Computed values

r2SCAN+rVV10//rev-vdW-DF2 run on the reaction ScCp3(g) + 1/2 Si2H6(g) → ScSi(s) + 3 CpH(g) (remark: this method missed its lab check, putting depositions too far uphill) finished: electronic contribution to the reaction energy = 1.62 eV, Gibbs reaction energy at 200 °C, all gases at 1 bar each = 0.56 eV, Gibbs reaction energy at 300 °C, all gases at 1 bar each = 0.33 eV, Gibbs reaction energy at 400 °C, all gases at 1 bar each = 0.10 eV
r²SCAN run on amorphous Ga-Zn oxide (Ga:Zn = 1:5), O atom (bonded to 2 Ga and 1 Zn; 3.49 Å from the defect) at an O vacancy (charge +2; the missing O was bonded to 2 Ga and 1 Zn; nearest metals Ga at 2.1 Å, Zn at 2.6 Å, Zn at 3.0 Å, Ga at 3.3 Å and Zn at 3.4 Å) (remark: such values missed their lab check; a learned potential made the glass) finished: C_Q(¹⁷O) = 5.37 MHz, η (EFG) = 0.77
PBEsol on HSE06 geometries run on HfZrO4 (Pc), La on Hf's site next to Y on Zr's site, polar orthorhombic phase, Hf and Zr in alternate (001) planes, charge -1, spin 1/2, about C1 symmetry, nucleus: Hf with 7 O at 2.07 to 2.20 Å, 2.13 Å from the atom with the most spin (remark: this charge is never the stable one; the defect's images may have set the spin's place) finished: integrated spin magnetization in the atom's Voronoi volume = -0.006 electrons
rev-vdW-DF2//r2SCAN+rVV10 run on (100) face of MgO with no preadsorbed species, etch step COF2(g) → COF (on 1 Mg and 1 O) + F (on 2 Mg), with the surface's Mg-O parted (COF2 breaking its C-F bond), in-plane cell area of 1.41 nm² (remark: not checked against measurements; a lower path may exist; the path starts from an adduct; the product is barely a minimum; the saddle covers only a later part of the step; the saddle covers only part of the step; the saddle may be that of another motion) finished: Ea (reverse) = 0.01 eV